DFT results

rutile GeO2 [P42/mnm, tetragonal], As_{Ge}-Vac_{O}, charge 0, spin 1/2, about Cs symmetry, nucleus: As with 5 O at 1.90 to 2.00 Å, part of the defect, 2.79 Å from the atom with the most spin
functional: DFT-HSE06
remark: this charge is never the stable one; the isotropic part lacks core polarization; in a test radical the isotropic part was over 25% off the all-electron value
⁷⁵As hyperfine principal component A1 (ordered by increasing magnitude): 2240 MHz
⁷⁵As hyperfine principal component A2 (ordered by magnitude): 2265 MHz
⁷⁵As A-tensor principal value A3 (ordered by increasing magnitude): 2271 MHz

ZB GaAs, Sn_{Ga}-Vac_{Ga}, charge 0, spin 1, about Cs symmetry, nucleus: As with 4 Ga at 2.45 to 2.47 Å, 7.87 Å from the atom with the most spin, mean of 2 alike
functional: DFT-HSE06
remark: probably depends on the cell's size; the isotropic part lacks core polarization; in a test radical the isotropic part was over 25% off the all-electron value
⁷⁵As hyperfine principal component A1 (ordered by increasing magnitude): -3.16 MHz
⁷⁵As hyperfine principal component A2 (ordered by magnitude): -3.56 MHz
⁷⁵As A-tensor principal value A3 (ordered by increasing magnitude): 21.7 MHz